Simulation summary

crystal  system  theory  remark  result
amorphous Si40O70 (SiOₓ, x = 1.75)  reaction Si-Si + H2O → Si-OH + H-Si of one molecule with one Si-Si bond, at one 2.35 Å bond picked for a low product and as typical, with the attacked Si bonded to 3 O and 1 Si, and the leaving Si to 3 O and 1 Si at angles of 102°, 103° and 132° to the bond  transition-state theory on r²SCAN+rVV10  not checked against measurements; the glass is a bond-switching model; other bonds change too; no tunnelling or back reaction  log10 of the prefactor in s⁻¹ (including the zero-point term, 25 °C) 13.4; log10 of the rate constant in s⁻¹ (once the molecule is beside the bond, 400 °C) -5.7; log10 of the rate per bond in s⁻¹ (in equilibrium with the gas at 1 bar, 400 °C) -8.2; log10 of the prefactor in s⁻¹ (including the zero-point term, 400 °C) 12.3; log10 of the rate constant in s⁻¹ (once the molecule is beside the bond, 900 °C) 1.6; log10 of the rate per bond in s⁻¹ (in equilibrium with the gas at 1 bar, 900 °C) -2.5
diamond cubic Si  C_{i}-H_{i} associate, net spin 1 μB at charge 0 and 0 μB at charge -1  HISS  such barriers missed their lab check, and real ones can be far lower  classical capture barrier from the configuration-coordinate curves (electron capture at charge 0) 0.05 eV; Marcus capture barrier (electron capture at charge 0) 0.05 eV; Marcus capture barrier (hole capture at charge -1) 1.53 eV